Relaxed structures from a DFT study of these cases:
- tetrakis(dimethylamido)hafnium adsorbed on bare Rh(111)
- the reaction Hf(NMe2)4 → C8H23HfN4* + H* (by C-H scission; Hf(NMe2)4 = tetrakis(dimethylamido)hafnium) on bare Rh(111)
- the reaction Hf(NMe2)4 → Hf(NMe2)3* + NMe2* (Hf(NMe2)4 = tetrakis(dimethylamido)hafnium) on bare Rh(111)

They can include metastable forms and reference structures, such as a clean host or a free molecule. Learned potentials proposed many of the starting structures, and made any amorphous part.

A slab (C8H24HfN4Rh64, net moment 1.7 μB), relaxed in r2SCAN+rVV10 with the first 32 atoms held:
101
Lattice="10.7142 0 0 -5.3571 9.2788 0 0 0 27.5" pbc="T T F"
Rh 0 1.546 6
Rh 2.679 1.546 6
Rh 5.357 1.546 6
Rh 8.036 1.546 6
Rh -1.339 3.866 6
Rh 1.339 3.866 6
Rh 4.018 3.866 6
Rh 6.696 3.866 6
Rh -2.679 6.186 6
Rh 0 6.186 6
Rh 2.679 6.186 6
Rh 5.357 6.186 6
Rh -4.018 8.506 6
Rh -1.339 8.506 6
Rh 1.339 8.506 6
Rh 4.018 8.506 6
Rh 1.339 0.773 8.187
Rh 4.018 0.773 8.187
Rh 6.696 0.773 8.187
Rh 9.375 0.773 8.187
Rh 0 3.093 8.187
Rh 2.679 3.093 8.187
Rh 5.357 3.093 8.187
Rh 8.036 3.093 8.187
Rh -1.339 5.413 8.187
Rh 1.339 5.413 8.187
Rh 4.018 5.413 8.187
Rh 6.696 5.413 8.187
Rh -2.679 7.732 8.187
Rh 0 7.732 8.187
Rh 2.679 7.732 8.187
Rh 5.357 7.732 8.187
Rh 1.34 2.319 10.326
Rh 4.018 2.331 10.324
Rh 6.695 2.319 10.324
Rh 9.375 2.314 10.323
Rh 0.006 4.642 10.324
Rh 8.03 4.643 10.323
Rh 2.69 4.662 10.35
Rh 5.346 4.662 10.35
Rh -1.339 6.96 10.326
Rh 6.672 6.957 10.347
Rh -2.688 9.273 10.323
Rh 0.01 9.273 10.324
Rh 2.693 9.258 10.349
Rh 5.343 9.259 10.347
Rh 1.364 6.957 10.35
Rh 4.018 6.959 10.475
Rh 2.691 1.538 12.48
Rh 5.347 1.541 12.484
Rh 0.013 1.567 12.47
Rh 8.019 1.569 12.469
Rh 1.329 3.843 12.469
Rh 4.021 3.839 12.477
Rh 6.709 3.84 12.469
Rh -1.341 3.864 12.478
Rh -2.653 6.185 12.47
Rh -0.025 6.188 12.469
Rh -3.995 8.518 12.474
Rh -1.34 8.52 12.48
Rh 1.318 8.521 12.477
Rh 2.616 6.15 12.742
Rh 5.425 6.144 12.716
Rh 4.016 8.583 12.716
H -0.174 1.572 14.742
H 1.225 3.964 14.74
H -2.74 6.021 14.744
H 0.03 6.038 14.745
N 5.857 5.912 14.833
N 4.029 9.073 14.834
H 8.133 1.505 14.919
H 6.709 3.969 14.918
N 2.144 5.875 14.864
H 0.769 0.093 14.997
H 2.976 3.926 15.005
H 4.951 4.002 15.04
Hf 3.993 6.943 15.006
H -3.549 7.579 14.994
H 0.875 7.572 15.009
H 1.922 9.246 15.035
C 8.193 0.482 15.336
C -0.171 0.584 15.252
C 2.067 4.469 15.261
C 5.855 4.535 15.336
C -3.595 6.519 15.251
C 0.89 6.513 15.265
H -0.208 0.781 16.332
H 1.877 4.375 16.339
H -3.445 6.392 16.332
H 0.716 6.396 16.343
H 8.231 0.553 16.432
H 5.94 4.533 16.432
N 3.946 6.914 17.09
H 5.776 7.977 17.051
H 2.189 5.892 17.629
C 5.058 7.559 17.761
C 3.044 6.386 18.085
H 5.611 6.856 18.405
H 4.722 8.387 18.406
H 3.544 5.651 18.737
H 2.656 7.18 18.744

A slab (C8H24HfN4Rh64, net moment 1.6 μB), relaxed in r2SCAN+rVV10 with the first 32 atoms held:
101
Lattice="10.7142 0 0 -5.3571 9.2788 0 0 0 27.5" pbc="T T F"
Rh 0 1.546 6
Rh 2.679 1.546 6
Rh 5.357 1.546 6
Rh 8.036 1.546 6
Rh -1.339 3.866 6
Rh 1.339 3.866 6
Rh 4.018 3.866 6
Rh 6.696 3.866 6
Rh -2.679 6.186 6
Rh 0 6.186 6
Rh 2.679 6.186 6
Rh 5.357 6.186 6
Rh -4.018 8.506 6
Rh -1.339 8.506 6
Rh 1.339 8.506 6
Rh 4.018 8.506 6
Rh 1.339 0.773 8.187
Rh 4.018 0.773 8.187
Rh 6.696 0.773 8.187
Rh 9.375 0.773 8.187
Rh 0 3.093 8.187
Rh 2.679 3.093 8.187
Rh 5.357 3.093 8.187
Rh 8.036 3.093 8.187
Rh -1.339 5.413 8.187
Rh 1.339 5.413 8.187
Rh 4.018 5.413 8.187
Rh 6.696 5.413 8.187
Rh -2.679 7.732 8.187
Rh 0 7.732 8.187
Rh 2.679 7.732 8.187
Rh 5.357 7.732 8.187
Rh 1.344 2.322 10.327
Rh 4.024 2.309 10.323
Rh 6.69 2.309 10.322
Rh 9.371 2.321 10.326
Rh -2.673 4.65 10.322
Rh 2.673 4.65 10.322
Rh 5.358 4.639 10.321
Rh 0 4.653 10.336
Rh -4.005 6.959 10.323
Rh 4.006 6.959 10.323
Rh -2.667 9.272 10.335
Rh 2.666 9.272 10.336
Rh 5.358 9.274 10.328
Rh -1.319 6.972 10.409
Rh 1.318 6.971 10.407
Rh -0.001 9.255 10.409
Rh -0.002 1.547 12.479
Rh 2.67 1.565 12.469
Rh 5.359 1.57 12.48
Rh 8.047 1.569 12.468
Rh -1.353 3.844 12.468
Rh 1.351 3.846 12.47
Rh 4.032 3.873 12.479
Rh 6.686 3.872 12.481
Rh -2.698 6.171 12.48
Rh 2.701 6.174 12.476
Rh 5.358 6.17 12.478
Rh -4.039 8.503 12.469
Rh 4.041 8.506 12.47
Rh 0 6.116 12.729
Rh 1.399 8.541 12.729
Rh -1.391 8.535 12.755
H 2.568 1.445 14.731
H 1.179 3.848 14.735
H -3.988 8.64 14.738
H 3.952 8.669 14.74
N 0.012 5.619 14.843
N 1.835 8.78 14.844
H 8.037 1.449 14.905
H -1.241 3.905 14.907
N -1.874 8.812 14.873
H 6.281 1.407 15.048
H 4.315 1.481 15.026
H 2.111 5.331 15.008
H -3.138 7.111 15.015
H 3.144 7.114 15.009
Hf -0.026 7.747 15.028
H -2.093 5.441 15.05
C 3.401 0.939 15.267
C 7.192 0.881 15.337
C 1.173 4.831 15.255
C -1.179 4.922 15.338
C -3.129 8.171 15.266
C 3.101 8.176 15.257
H 3.192 1.034 16.341
H 1.134 4.622 16.333
H -3.311 8.293 16.343
H 3.258 8.314 16.336
H 7.29 0.89 16.432
H -1.135 4.834 16.433
H 1.756 6.722 17.062
N -0.079 7.776 17.109
H -1.836 8.795 17.649
C 1.036 7.131 17.775
C -0.985 8.294 18.105
H 0.704 6.295 18.414
H 1.586 7.831 18.424
H -1.378 7.493 18.753
H -0.488 9.02 18.769

A slab (C8H24HfN4Rh64, net moment 1.8 μB), relaxed in r2SCAN+rVV10 with the first 32 atoms held:
101
Lattice="10.7142 0 0 -5.3571 9.2788 0 0 0 27.5" pbc="T T F"
Rh 0 1.546 6
Rh 2.679 1.546 6
Rh 5.357 1.546 6
Rh 8.036 1.546 6
Rh -1.339 3.866 6
Rh 1.339 3.866 6
Rh 4.018 3.866 6
Rh 6.696 3.866 6
Rh -2.679 6.186 6
Rh 0 6.186 6
Rh 2.679 6.186 6
Rh 5.357 6.186 6
Rh -4.018 8.506 6
Rh -1.339 8.506 6
Rh 1.339 8.506 6
Rh 4.018 8.506 6
Rh 1.339 0.773 8.187
Rh 4.018 0.773 8.187
Rh 6.696 0.773 8.187
Rh 9.375 0.773 8.187
Rh 0 3.093 8.187
Rh 2.679 3.093 8.187
Rh 5.357 3.093 8.187
Rh 8.036 3.093 8.187
Rh -1.339 5.413 8.187
Rh 1.339 5.413 8.187
Rh 4.018 5.413 8.187
Rh 6.696 5.413 8.187
Rh -2.679 7.732 8.187
Rh 0 7.732 8.187
Rh 2.679 7.732 8.187
Rh 5.357 7.732 8.187
Rh 0 0.005 10.318
Rh 5.358 0.006 10.319
Rh 8.035 0 10.341
Rh -1.338 2.325 10.343
Rh 6.693 2.326 10.345
Rh -0.001 4.636 10.335
Rh 2.679 4.632 10.336
Rh 5.358 4.637 10.338
Rh -4.003 6.955 10.35
Rh 1.332 6.959 10.337
Rh 4.026 6.959 10.338
Rh 2.677 0.001 10.356
Rh 1.354 2.308 10.357
Rh 4.002 2.307 10.359
Rh -2.679 4.662 10.36
Rh -1.354 6.957 10.35
Rh -0.013 1.539 12.485
Rh 5.372 1.536 12.49
Rh 8.036 1.54 12.502
Rh -1.337 3.855 12.493
Rh 1.344 3.87 12.488
Rh 4.014 3.869 12.492
Rh 6.697 3.858 12.496
Rh 0.01 6.185 12.486
Rh 2.68 6.188 12.494
Rh 5.348 6.189 12.492
Rh -4.042 8.5 12.49
Rh -1.313 8.503 12.492
Rh 1.342 8.503 12.496
Rh 4.016 8.502 12.496
Rh 2.676 1.531 12.695
Rh -2.674 6.19 12.693
N 2.665 1.547 14.791
N -2.66 6.176 14.786
H 0.566 1.797 14.942
H 3.879 3.291 14.908
H 6.846 4.427 14.9
H -0.559 5.935 14.931
H 0.49 7.857 14.863
Hf -2.676 8.503 14.937
H 4.87 9.159 14.854
H 4.765 1.741 14.991
H 1.495 3.311 15.011
H -1.481 4.417 15.005
H 5.957 5.976 14.991
C 1.491 2.246 15.311
C 3.845 2.252 15.291
C -1.481 5.482 15.304
C 6.878 5.466 15.287
H 4.35 7.866 15.941
C 0.364 8.252 15.878
C 4.993 8.758 15.868
H 1.001 9.148 15.955
N -4.338 8.432 16.136
N -1.022 8.569 16.147
H 1.481 2.2 16.411
H 3.815 2.31 16.388
H 6.91 5.403 16.383
H -1.468 5.53 16.403
H 9.959 0.228 16.576
H 0.758 7.504 16.584
C -4.213 7.864 17.466
C -1.15 9.129 17.48
H 4.914 0.68 17.626
H 5.79 7.036 17.607
H -3.21 7.467 17.642
H 3.202 0.243 17.657
H -0.938 8.382 18.26
H -4.423 8.607 18.251

A slab (C8H24HfN4Rh64, net moment 2.1 μB), relaxed in r2SCAN+rVV10 with the first 32 atoms held:
101
Lattice="10.7142 0 0 -5.3571 9.2788 0 0 0 27.5" pbc="T T F"
Rh 0 1.546 6
Rh 2.679 1.546 6
Rh 5.357 1.546 6
Rh 8.036 1.546 6
Rh -1.339 3.866 6
Rh 1.339 3.866 6
Rh 4.018 3.866 6
Rh 6.696 3.866 6
Rh -2.679 6.186 6
Rh 0 6.186 6
Rh 2.679 6.186 6
Rh 5.357 6.186 6
Rh -4.018 8.506 6
Rh -1.339 8.506 6
Rh 1.339 8.506 6
Rh 4.018 8.506 6
Rh 1.339 0.773 8.187
Rh 4.018 0.773 8.187
Rh 6.696 0.773 8.187
Rh 9.375 0.773 8.187
Rh 0 3.093 8.187
Rh 2.679 3.093 8.187
Rh 5.357 3.093 8.187
Rh 8.036 3.093 8.187
Rh -1.339 5.413 8.187
Rh 1.339 5.413 8.187
Rh 4.018 5.413 8.187
Rh 6.696 5.413 8.187
Rh -2.679 7.732 8.187
Rh 0 7.732 8.187
Rh 2.679 7.732 8.187
Rh 5.357 7.732 8.187
Rh 2.676 0.005 10.333
Rh 10.713 0 10.343
Rh 4.015 2.318 10.338
Rh 6.698 2.318 10.338
Rh 9.371 2.315 10.331
Rh -0.001 4.629 10.325
Rh 5.356 4.641 10.338
Rh -1.351 6.964 10.321
Rh 1.352 6.964 10.312
Rh 4.025 6.957 10.332
Rh 1.337 2.344 10.371
Rh 2.662 4.633 10.36
Rh -2.673 4.654 10.356
Rh -3.995 6.946 10.377
Rh 0.01 9.267 10.353
Rh 2.654 9.263 10.378
Rh 0.009 6.203 12.393
Rh -0.006 1.538 12.493
Rh 5.361 1.55 12.492
Rh 8.026 1.544 12.498
Rh 2.679 1.555 12.497
Rh -1.351 3.847 12.481
Rh 4.017 3.858 12.495
Rh 6.69 3.865 12.49
Rh 2.702 6.183 12.474
Rh 5.366 6.182 12.497
Rh -4.022 8.512 12.498
Rh -1.358 8.524 12.475
Rh 4.025 8.505 12.495
Rh 1.309 3.894 12.713
Rh -2.64 6.189 12.712
Rh 1.322 8.458 12.696
N 1.049 4.131 14.848
N -2.309 6.138 14.85
N 1.085 8.01 14.802
H 4.845 0.117 14.882
Hf -0.078 6.061 14.917
H 3 7.109 14.851
H 0.91 2.02 15
H -0.646 2.858 15.013
H 7.948 4.073 15.041
H 2.939 5.055 15.11
H 6.545 5.148 15.054
H -2.237 8.246 15.081
H -3.844 7.549 15.249
H 2.995 8.829 15.228
H 6.416 0.789 15.306
H 2.944 3.307 15.32
C 0.389 2.918 15.364
C 7.584 5.044 15.394
C 2.439 7.893 15.371
C 0.422 9.18 15.408
C 2.362 4.219 15.509
C -2.782 7.385 15.476
H 2.416 7.654 16.44
H 0.41 2.899 16.46
H 7.585 5.062 16.491
H 0.2 9.021 16.468
H 2.235 4.348 16.593
H -2.646 7.339 16.566
H -1.073 4.453 16.773
N 0.041 6.249 16.992
C -0.662 5.106 17.55
H 1.072 7.919 17.778
C 0.536 7.032 18.101
H -0.001 4.482 18.171
H -1.509 5.415 18.181
H 1.22 6.442 18.731
H -0.288 7.362 18.753

A slab (C8H24HfN4Rh64, net moment 1.6 μB), relaxed in r2SCAN+rVV10 with the first 32 atoms held:
101
Lattice="10.7142 0 0 -5.3571 9.2788 0 0 0 27.5" pbc="T T F"
Rh 0 1.546 6
Rh 2.679 1.546 6
Rh 5.357 1.546 6
Rh 8.036 1.546 6
Rh -1.339 3.866 6
Rh 1.339 3.866 6
Rh 4.018 3.866 6
Rh 6.696 3.866 6
Rh -2.679 6.186 6
Rh 0 6.186 6
Rh 2.679 6.186 6
Rh 5.357 6.186 6
Rh -4.018 8.506 6
Rh -1.339 8.506 6
Rh 1.339 8.506 6
Rh 4.018 8.506 6
Rh 1.339 0.773 8.187
Rh 4.018 0.773 8.187
Rh 6.696 0.773 8.187
Rh 9.375 0.773 8.187
Rh 0 3.093 8.187
Rh 2.679 3.093 8.187
Rh 5.357 3.093 8.187
Rh 8.036 3.093 8.187
Rh -1.339 5.413 8.187
Rh 1.339 5.413 8.187
Rh 4.018 5.413 8.187
Rh 6.696 5.413 8.187
Rh -2.679 7.732 8.187
Rh 0 7.732 8.187
Rh 2.679 7.732 8.187
Rh 5.357 7.732 8.187
Rh 2.691 0.003 10.34
Rh 10.704 0.002 10.335
Rh 1.338 2.313 10.335
Rh 4.02 2.314 10.335
Rh 6.696 2.304 10.347
Rh 9.373 2.313 10.333
Rh -2.677 4.643 10.337
Rh -0.002 4.647 10.341
Rh 2.682 4.649 10.34
Rh 5.354 4.643 10.336
Rh 1.339 6.966 10.339
Rh 6.697 6.955 10.313
Rh -1.342 6.975 10.354
Rh 4.022 6.978 10.362
Rh -0.015 9.264 10.379
Rh 2.69 9.265 10.373
Rh -4.018 8.501 12.449
Rh 0.006 1.567 12.485
Rh 2.68 1.562 12.495
Rh 5.352 1.552 12.501
Rh 8.032 1.55 12.499
Rh -1.34 3.868 12.489
Rh 1.34 3.874 12.498
Rh 4.017 3.868 12.491
Rh 6.697 3.858 12.498
Rh -2.692 6.166 12.485
Rh 0.003 6.186 12.495
Rh 2.683 6.188 12.496
Rh 5.364 6.175 12.494
Rh 1.34 8.498 12.505
Rh -1.38 8.5 12.724
Rh 4.061 8.522 12.725
H 2.292 2.284 14.85
N -1.64 8.399 14.814
N 4.342 8.64 14.811
H 9.761 1.48 14.947
H 5.742 5.474 14.86
H 8.119 0.784 14.977
H -1.682 6.281 14.969
H -0.046 6.992 14.978
Hf -4.002 8.518 15.015
H 4.197 1.172 15.051
H 3.843 6.596 15.063
H 5.564 0.067 15.276
C 9.164 0.636 15.305
C -1.089 7.133 15.315
H 2.49 7.716 15.296
C 4.486 0.199 15.45
C 3.568 7.574 15.46
C 1.88 2.236 15.867
H 1.052 2.962 15.904
H 6.991 4.791 15.899
C 6.167 5.522 15.872
N 1.431 0.901 16.192
N 6.628 6.855 16.187
H 9.169 0.648 16.403
H -1.082 7.132 16.414
H 4.305 0.199 16.536
H 3.758 7.578 16.544
H 2.662 2.583 16.561
H 5.392 5.181 16.576
C 0.894 0.865 17.539
C -3.536 6.893 17.529
H 0.129 1.643 17.678
H -2.772 6.113 17.663
H -3.061 7.855 17.74
H -4.933 9.181 17.758
H 1.675 1.04 18.294
H 6.404 6.724 18.293

A slab (C8H24HfN4Rh64, net moment 2.1 μB), relaxed in r2SCAN+rVV10 with the first 32 atoms held:
101
Lattice="10.7142 0 0 -5.3571 9.2788 0 0 0 27.5" pbc="T T F"
Rh 0 1.546 6
Rh 2.679 1.546 6
Rh 5.357 1.546 6
Rh 8.036 1.546 6
Rh -1.339 3.866 6
Rh 1.339 3.866 6
Rh 4.018 3.866 6
Rh 6.696 3.866 6
Rh -2.679 6.186 6
Rh 0 6.186 6
Rh 2.679 6.186 6
Rh 5.357 6.186 6
Rh -4.018 8.506 6
Rh -1.339 8.506 6
Rh 1.339 8.506 6
Rh 4.018 8.506 6
Rh 1.339 0.773 8.187
Rh 4.018 0.773 8.187
Rh 6.696 0.773 8.187
Rh 9.375 0.773 8.187
Rh 0 3.093 8.187
Rh 2.679 3.093 8.187
Rh 5.357 3.093 8.187
Rh 8.036 3.093 8.187
Rh -1.339 5.413 8.187
Rh 1.339 5.413 8.187
Rh 4.018 5.413 8.187
Rh 6.696 5.413 8.187
Rh -2.679 7.732 8.187
Rh 0 7.732 8.187
Rh 2.679 7.732 8.187
Rh 5.357 7.732 8.187
Rh 2.665 0.003 10.327
Rh -1.331 2.319 10.328
Rh 1.338 2.33 10.343
Rh 4.014 2.33 10.319
Rh 6.7 2.318 10.323
Rh -2.675 4.642 10.318
Rh 0.016 4.635 10.343
Rh 5.344 4.66 10.349
Rh -1.335 6.956 10.325
Rh 1.364 6.954 10.338
Rh 6.674 6.959 10.345
Rh 0.01 9.274 10.319
Rh 2.697 9.261 10.35
Rh 2.678 4.648 10.353
Rh 5.344 9.267 10.357
Rh 4.019 6.957 10.461
Rh 0.017 1.541 12.49
Rh 2.702 1.534 12.481
Rh 5.351 1.539 12.475
Rh 8.014 1.56 12.471
Rh 4.039 3.837 12.47
Rh 6.717 3.838 12.465
Rh -1.364 3.881 12.502
Rh -2.648 6.191 12.462
Rh -0.028 6.216 12.464
Rh -3.995 8.519 12.477
Rh -1.339 8.521 12.481
Rh 1.317 8.527 12.47
Rh 1.391 3.869 12.68
Rh 5.439 6.141 12.701
Rh 2.616 6.176 12.666
Rh 4.016 8.575 12.722
H -0.057 3.103 13.458
C 1.928 4.299 14.643
N 2.13 5.721 14.723
H 0.032 6.094 14.71
N 5.858 5.892 14.813
H -0.158 1.391 14.919
H 2.843 3.739 14.864
H 6.634 3.913 14.871
H -2.741 5.95 14.863
N 3.95 8.96 14.884
H 1.848 9.256 14.95
H 8.157 1.46 14.971
Hf 3.951 6.824 14.972
H -3.52 7.534 14.961
H 4.881 4.021 15.062
H 1.028 7.467 15.216
H -4.665 9.147 15.161
C 8.125 0.418 15.338
H 1.114 3.969 15.294
C 5.821 4.517 15.318
C 0.945 6.383 15.273
C -3.609 6.495 15.281
C 10.481 0.398 15.391
H 0.801 6.084 16.318
H 8.088 0.439 16.437
H 5.943 4.515 16.41
H -3.542 6.436 16.377
H -0.315 0.548 16.476
N 3.822 6.524 17.025
H 2.453 4.933 17.164
H 5.392 7.908 17.316
C 3.089 5.549 17.8
C 4.747 7.233 17.886
H 3.772 4.87 18.336
H 5.409 6.54 18.431
H 2.454 6.023 18.566
H 4.227 7.84 18.643

A slab (C8H24HfN4Rh64, net moment 2.1 μB), relaxed in r2SCAN+rVV10 with the first 32 atoms held:
101
Lattice="10.7142 0 0 -5.3571 9.2788 0 0 0 27.5" pbc="T T F"
Rh 0 1.546 6
Rh 2.679 1.546 6
Rh 5.357 1.546 6
Rh 8.036 1.546 6
Rh -1.339 3.866 6
Rh 1.339 3.866 6
Rh 4.018 3.866 6
Rh 6.696 3.866 6
Rh -2.679 6.186 6
Rh 0 6.186 6
Rh 2.679 6.186 6
Rh 5.357 6.186 6
Rh -4.018 8.506 6
Rh -1.339 8.506 6
Rh 1.339 8.506 6
Rh 4.018 8.506 6
Rh 1.339 0.773 8.187
Rh 4.018 0.773 8.187
Rh 6.696 0.773 8.187
Rh 9.375 0.773 8.187
Rh 0 3.093 8.187
Rh 2.679 3.093 8.187
Rh 5.357 3.093 8.187
Rh 8.036 3.093 8.187
Rh -1.339 5.413 8.187
Rh 1.339 5.413 8.187
Rh 4.018 5.413 8.187
Rh 6.696 5.413 8.187
Rh -2.679 7.732 8.187
Rh 0 7.732 8.187
Rh 2.679 7.732 8.187
Rh 5.357 7.732 8.187
Rh 5.366 0.003 10.321
Rh 1.339 2.322 10.323
Rh 4.017 2.333 10.319
Rh 9.374 2.318 10.321
Rh 0.003 4.647 10.321
Rh 8.03 4.642 10.319
Rh 2.69 4.665 10.346
Rh 5.351 4.653 10.335
Rh -1.346 6.961 10.324
Rh 1.367 6.964 10.348
Rh -2.692 9.273 10.33
Rh 2.69 9.267 10.349
Rh 5.348 9.261 10.349
Rh 6.696 2.342 10.353
Rh 6.673 6.956 10.35
Rh 4.038 6.955 10.499
Rh 2.681 1.536 12.482
Rh 5.345 1.54 12.474
Rh 0.019 1.577 12.466
Rh 8.016 1.589 12.466
Rh 3.98 3.836 12.463
Rh -1.328 3.871 12.472
Rh 1.321 3.855 12.471
Rh 6.703 3.87 12.542
Rh -2.645 6.218 12.457
Rh -0.03 6.197 12.467
Rh -4.006 8.512 12.498
Rh -1.342 8.524 12.485
Rh 1.309 8.527 12.474
Rh 2.587 6.168 12.71
Rh 4.014 8.599 12.704
Rh 5.386 6.11 12.85
N 6.291 4.784 14.337
H -2.762 6.108 14.598
H 4.742 3.379 14.678
H -0.04 1.51 14.819
H 1.14 4.158 14.824
N 3.991 9.131 14.818
H 8.293 1.68 14.925
N 2.203 5.986 14.903
Hf 4.073 7.013 14.893
H 7.267 0.244 14.952
H 0.108 6.301 14.962
H -4.609 9.216 15.007
H 2.887 3.983 15.061
C 7.44 5.273 15.107
H 1.064 7.772 15.074
C 5.543 3.886 15.226
C -0.143 0.509 15.285
C 8.218 0.643 15.303
H -2.547 4.464 15.257
C 2.028 4.595 15.323
C 1.035 6.728 15.386
H 6.216 3.107 15.609
H 5.132 4.437 16.083
H 7.105 5.642 16.08
H -0.174 0.641 16.375
H 8.223 0.68 16.403
H 1.851 4.532 16.407
H 0.968 6.67 16.483
H -4.019 7.868 16.657
N 4.853 6.85 16.815
H 3.143 5.782 17.448
C 6.043 7.422 17.409
C 4.08 6.18 17.845
H 6.631 6.658 17.942
H 5.795 8.199 18.149
H 4.634 5.338 18.292
H 3.823 6.866 18.667
